Computed values

r2SCAN predicts that a neutral missing Ac atom in actinium dihydride (Fm-3m, #225) (periodic cell with 48 atoms) has a mean radial shift ⟨Δr⟩ of the defect's first neighbours (negative if inward) of 0.323 Å and a maximum atomic displacement in the host lattice of 0.323 Å.

r2SCAN gives a neutral missing Si atom (site 6 of 6) in HfZrTi2Si8 (Amm2, #38) (periodic cell with 36 atoms) a mean radial shift ⟨Δr⟩ of the defect's first neighbours (negative if inward) of -0.016 Å and a maximum atomic displacement in the host lattice of 0.094 Å.

r2SCAN gives a neutral missing Ge atom (site 5 of 5) in SnGe7 (Amm2, #38) (periodic cell with 32 atoms) a mean radial shift ⟨Δr⟩ of the defect's first neighbours (negative if inward) of -0.042 Å and a maximum atomic displacement in the host lattice of 0.253 Å.

PBE gives neutral Mg on the Zn site (site 2 of 2) in Mg2CdZnTe4 (P1, #1) (periodic cell with 32 atoms) a mean radial shift ⟨Δr⟩ of the defect's first neighbours (negative if inward) of 0.102 Å and a maximum atomic displacement in the host lattice of 0.109 Å.

PBE predicts that a neutral Mo vacancy (site 2 of 2) in W3AlMo2N6 (Cm) (36-atom cell) has a mean radial shift ⟨Δr⟩ of the defect's first neighbours (negative if inward) of -0.012 Å and a maximum atomic displacement in the host lattice of 0.179 Å.

PBE gives a neutral missing Zr atom in scheelite-type zirconium silicate (periodic cell with 24 atoms) a mean radial shift ⟨Δr⟩ of the defect's first neighbours (negative if inward) of 0.146 Å and a maximum atomic displacement in the host lattice of 0.257 Å.

PBE gives a neutral N vacancy in TaMoN2 (P-3m1) (36-atom cell) a mean radial shift ⟨Δr⟩ of the defect's first neighbours (negative if inward) of 0.012 Å and a maximum atomic displacement in the host lattice of 0.024 Å.

r2SCAN+rVV10 predicts that a neutral missing W atom (site 1 of 4) in W4Se7Te (P3m1, #156) (periodic cell with 36 atoms) has a mean radial shift ⟨Δr⟩ of the defect's first neighbours (negative if inward) of -0.044 Å and a maximum atomic displacement in the host lattice of 0.200 Å.

PBE gives a neutral Ga-on-P antisite in CuAu-ordered InGaP2 (P-4m2) (32-atom cell) a mean radial shift ⟨Δr⟩ of the defect's first neighbours (negative if inward) of 0.049 Å and a maximum atomic displacement in the host lattice of 0.212 Å.

PBE predicts that a neutral Sc vacancy in ScAlN2 (P3m1) (36-atom cell) has a mean radial shift ⟨Δr⟩ of the defect's first neighbours (negative if inward) of 0.042 Å and a maximum atomic displacement in the host lattice of 0.248 Å.

PBE gives a neutral Sc vacancy (site 1 of 2) in YScAlN3 (C2/m) (36-atom cell) a mean radial shift ⟨Δr⟩ of the defect's first neighbours (negative if inward) of 0.161 Å and a maximum atomic displacement in the host lattice of 0.187 Å.